Calculated properties

Q: What does GGA-PBE give for Hf3O8Ti in Cmmm, #65?
A: The formation energy from the elements is -3.21 eV/atom.

Task: estimate the GGA-PBE result for GeHfTe4 in Cmc2_1, #36 (remark: doubtful: it includes the strain energy of another functional's geometry).
Answer: formation energy from the elements -0.46 eV/atom

Task: estimate the vdW-DF-C09 result for Al2SeTe in R3m, #160.
Answer: formation energy from the elements -0.51 eV/atom

Q: What does GGA-PBE give for MgO4Sr in I422, #97?
A: The formation energy from the elements is -1.42 eV/atom.

Q: What does GGA-PBE give for H2Na5P6Sb5 in Cm, #8?
A: The formation energy from the elements is -0.07 eV/atom.

Task: estimate the DFT-LDA result for Li4ClI3 in P3m1.
Answer: formation energy from the elements -1.65 eV/atom

Task: estimate the DFT-LDA result for Ta3NbC2N2 in P3m1 (remark: doubtful: it includes the strain energy of another functional's geometry).
Answer: formation energy from the elements -0.59 eV/atom

Q: What does PBE+D3(BJ) give for In4TeSe2S in P3m1?
A: The formation energy from the elements is -0.43 eV/atom.